First-principles data

CaAl₂ (Fd-3m), one extra Ca atom, having taken the site of one Al, which it pushed off; r²SCAN + dilute-defect thermodynamics (remark: not checked against measurements); effective E_f of the defect in stoichiometric material at low T: 4.51 eV